First-principles data

transition-state theory on optB88-vdW//r²SCAN+rVV10 gives tricarbonyl(trimethylenemethane)ruthenium adsorbed on a full inhibitor layer of HCOOH (bound by HCOOH + OH* → CHO2* + H2O; 1.4 per nm²), less one molecule per cell, on amorphous SiO₂ with a methylated surface, used as a model of SiOCH, having 2.8 Si-CH₃ and 1.4 OH per square nanometer (lateral cell area: 1.45 nm²) (remark: not checked against measurements; one patch of a glass that a learned potential made; the slab may have a lower form; with estimated vibrations) a log10 of the molecular desorption rate constant in s⁻¹ at 150 °C of 10.8, a log10 of the molecular desorption rate constant in s⁻¹ at 250 °C of 12.2 and a log10 of the molecular desorption rate constant in s⁻¹ at 350 °C of 13.0.